DFT results

crystal	system	method	remark	result
amorphous In-Ga oxide (In:Ga = 1:5)	In atom (neighbours O at 2.05, 2.10, 2.11, 2.16, 2.25 and 2.36 Å; nearest metal Ga at 3.00 Å), defect-free, quenched sample 1	LAK ΔSCF on r2SCAN geometries	not checked against measurements; a learned potential made the glass	In 3d chemical shift in binding energy, referenced to the average of all In sites in the defect-free film -0.40 eV
In2O3 in the amorphous phase	In atom (neighbours O at 2.06, 2.14 and 2.17 Å; H at 1.78 and 2.20 Å; nearest metal In at 3.35 Å; 1.78 Å from the defect) at an O vacancy holding two H (charge 0; as two H on metals; the missing O was bonded to 4 In; nearest metals In at 2.0 Å, In at 2.1 Å, In at 2.9 Å, In at 3.2 Å and In at 3.6 Å)	LAK ΔSCF on r2SCAN geometries	not checked against measurements; a learned potential made the glass; the structure isn't a minimum in HSE06	In 3d chemical shift in binding energy, referenced to the average of all In sites in the defect-free film 0.33 eV
InGaZnO4 (amorphous, quench rate = 270 K/ps)	In atom (with a share of the trapped electrons; neighbours O at 2.17, 2.24, 2.25 and 2.55 Å; nearest metal In at 2.86 Å; 0.99 Å from the defect) at an O vacancy (charge 0; the missing O was bonded to 2 In and 1 Ga; nearest metals In at 1.0 Å, In at 2.2 Å, Ga at 2.9 Å, Ga at 3.4 Å and Zn at 3.7 Å)	HSE06 ΔSCF on r2SCAN geometries	not checked against measurements; a learned potential made the glass; the structure isn't a minimum in HSE06	In 3d chemical shift in binding energy, referenced to the average of all In sites in the defect-free film -0.21 eV
amorphous In-Zn oxide (In:Zn = 5:1)	random atom, defect-free	r2SCAN ΔSCF	not checked against measurements; a learned potential made the glass	mean In 3d core-level binding-energy shift over 4 sites (relative to the In mean in the defect-free film) 0.10 eV; ΔBE(In 3d) relative to the In mean in the defect-free film (min of 4 sites) -0.01 eV; In 3d core-level binding energy shift relative to the In average in the defect-free film (maximum over 4 sites) 0.32 eV; dispersion (1 s.d.) of indium 3d core-level shifts among 4 sites 0.15 eV; mean O 1s core-level binding-energy shift over 16 sites (relative to the O mean in the defect-free film) 0.04 eV; ΔBE(O 1s) relative to the O mean in the defect-free film (min of 16 sites) -0.64 eV
amorphous multicomponent oxide with In, Ga and Zn cations in a mole ratio of 2:2:1	metal with a share of the trapped electrons at interstitial H (charge -1; with two electrons trapped on metals)	r2SCAN ΔSCF	not checked against measurements; a learned potential made the glass; without the cell's charged background, about 0.2 eV higher per unit of positive charge; some sites may ionize in a larger cell; some sites aren't minima in HSE06; some sites include a lasting rearrangement of the glass; most sites are probably less stable than at charge +1	In 3d XPS binding-energy shift from the element's average in the defect-free film (mean over the 10 sites 3-fold coordinated by O) -0.27 eV; In 3d XPS binding-energy shift from the element's average in the defect-free film (mean over the 18 sites 4-fold coordinated by O) -0.40 eV; In 3d XPS binding-energy shift from the element's average in the defect-free film (mean over the 11 sites 5-fold coordinated by O) -0.47 eV; mean Zn 2p core-level binding-energy shift over 6 Zn sites (relative to the Zn mean in the defect-free film) -0.20 eV; lowest Zn 2p binding energy shift among 6 Zn sites with respect to the Zn average in the defect-free film -0.28 eV; maximum ΔE_B(Zn 2p) over 6 Zn-occupied sites, referenced to the mean for Zn in the defect-free film -0.09 eV
amorphous In-Zn mixed oxide with a molar In-to-Zn ratio of 2:1	In atom (with a share of the trapped electrons; neighbours O at 2.21, 2.21, 2.26, 2.30 and 2.37 Å; nearest metal In at 3.22 Å; 1.79 Å from the defect) at an O vacancy (charge 0; the missing O was bonded to 3 In; nearest metals In at 1.7 Å, In at 1.8 Å, In at 2.8 Å, In at 3.3 Å and In at 3.7 Å)	LAK ΔSCF on r2SCAN geometries	not checked against measurements; a learned potential made the glass	In 3d chemical shift in binding energy, referenced to the average of all In sites in the defect-free film 0.02 eV
amorphous multicomponent oxide with In, Ga and Zn cations in a mole ratio of 1:1:2	In atom (neighbours O at 2.03, 2.11, 2.18, 2.22 and 2.31 Å; nearest metal In at 3.00 Å; 2.0 Å from the defect) at an O vacancy (charge +2; the missing O was bonded to 2 In and 2 Zn; nearest metals In at 2.0 Å, Zn at 2.4 Å, In at 2.5 Å, Zn at 3.2 Å and Zn at 3.3 Å)	LAK ΔSCF on r2SCAN geometries	not checked against measurements; a learned potential made the glass; includes a lasting rearrangement of the glass; without the cell's charged background, about 0.2 eV higher per unit of positive charge	In 3d chemical shift in binding energy, referenced to the average of all In sites in the defect-free film 0.40 eV
amorphous In-Zn oxide (In:Zn = 1:1)	In atom (with a share of the trapped electrons; neighbours O at 2.13, 2.20, 2.25 and 2.26 Å; nearest metal In at 2.97 Å; 1.69 Å from the defect) at an O vacancy (charge 0; the missing O was bonded to 2 In and 1 Zn; nearest metals In at 1.7 Å, Zn at 1.7 Å, In at 1.8 Å, Zn at 3.4 Å and Zn at 3.5 Å)	r2SCAN ΔSCF	not checked against measurements; a learned potential made the glass	In 3d chemical shift in binding energy, referenced to the average of all In sites in the defect-free film -0.25 eV